formula & symmetry & functional & r2SCAN+U BTE phonon MFP at 50% thermal conductivity accumulation at 300 K [nm] & r2SCAN+U BTE 4ph share of heat-carrying phonon scattering at T = 300 K [%] \\
\hline
monoclinic Nd$_3$Ni$_2$TaO$_9$ & P2$_1$/c & r²SCAN+U & 40.8 & 4.7 \\
MnTi2GeO6 & R3 & r²SCAN+U & 6.4 & 12.0 \\